1. P adatom on Mo(211): transition-state theory on PBEsol with r2SCAN+rVV10's prefactor (remark: the same calculation in r2SCAN+rVV10 missed its lab check on barriers) single-path hopping rate in the second most favorable direction at 25 °C 2.6e-12 s⁻¹, single-path hopping rate in the second most favorable direction at 100 °C 1.8e-07 s⁻¹, single-path hopping rate in the second most favorable direction at 250 °C 0.062 s⁻¹, single-path hopping rate in the second most favorable direction at 400 °C 72 s⁻¹
2. Ag adatom on Ru(10$\bar{1}$0): transition-state theory on r2SCAN+rVV10 with PBEsol's prefactor (remark: this method missed its lab check on barriers; the slab's magnetism may be an artefact) single-path hopping rate in the second most favorable direction at 25 °C 7.4 s⁻¹, single-path hopping rate in the second most favorable direction at 100 °C 1400 s⁻¹, single-path hopping rate in the second most favorable direction at 250 °C 590000 s⁻¹, single-path hopping rate in the second most favorable direction at 400 °C 1.6e+07 s⁻¹
3. Zr adatom on Al(110): transition-state theory on PBEsol with r2SCAN+rVV10's prefactor (remark: the same calculation in r2SCAN+rVV10 missed its lab check on barriers; the adatom is metastable, as it's lower once it enters or rearranges the surface) single-path hopping rate in the second most favorable direction at 25 °C 2.6e-23 s⁻¹, single-path hopping rate in the second most favorable direction at 100 °C 2.9e-16 s⁻¹, single-path hopping rate in the second most favorable direction at 250 °C 3.2e-08 s⁻¹, single-path hopping rate in the second most favorable direction at 400 °C 0.00094 s⁻¹
4. a single C adatom on bare NiSi(010), in the setting Pnma, whose b is the shortest axis: transition-state theory on r2SCAN+rVV10 (remark: this method missed its lab check on barriers; a lower route may have been missed; the thin slab distorts; the surface is metastable, as it has a lower form; the prefactor is assumed, and may be tenfold off) single-path hopping rate in the second most favorable direction at 25 °C 1.5e-20 s⁻¹, single-path hopping rate in the second most favorable direction at 100 °C 6.5e-14 s⁻¹, single-path hopping rate in the second most favorable direction at 250 °C 2.5e-06 s⁻¹, single-path hopping rate in the second most favorable direction at 400 °C 0.040 s⁻¹
5. a single F adatom on bare rutile TiO2(110): transition-state theory on HSE06//r2SCAN+rVV10 with r2SCAN+rVV10's prefactor (remark: the same calculation in r2SCAN+rVV10 missed its lab check on barriers; it may desorb before it hops; the program warned about an electronic state; may depend on the cell and k-mesh; depends on the slab's thickness) single-path hopping rate in the second most favorable direction at 25 °C 2e-32 s⁻¹, single-path hopping rate in the second most favorable direction at 100 °C 1.8e-23 s⁻¹, single-path hopping rate in the second most favorable direction at 250 °C 2.7e-13 s⁻¹, single-path hopping rate in the second most favorable direction at 400 °C 1.2e-07 s⁻¹